First-principles data

A (100) slab of tetragonal As4Ta5 (I4/m, #87) (terminated by As over Ta) was studied in DFT (r2SCAN), where its Δz of surface As (positive away from the slab center) equals -0.04 Å.
The (001) surface of InWO4 (P21/c) (ending in O over O and InW) was studied in r²SCAN+U, where its Δz of surface O (positive away from the slab center) equals -0.06 Å.